1. CaIr3Ga2 (P6/mmm, no. 191): DFT-r2SCAN (remark: metallic, and in good metals electrons carry most of the heat) bulk over shear modulus 2.07, longitudinal sound speed 4.84 km/s, transverse sound speed 2.62 km/s, mean sound speed 2.93 km/s, Debye temperature 338 K, minimum lattice thermal conductivity 0.84 W/(m K)
2. SrIrIn4 (Pmma, no. 51): DFT-r2SCAN formation energy -0.48 eV per atom
3. TiPd8Sb2 (Immm, no. 71): DFT-r2SCAN nearest neighbours (Ti–Pd) 2.66 Å, nearest neighbours (Pd–Sb) 2.68 Å
4. BaFePuO6 (P-31c, no. 163): r2SCAN+U electron effective mass 19.00 electron masses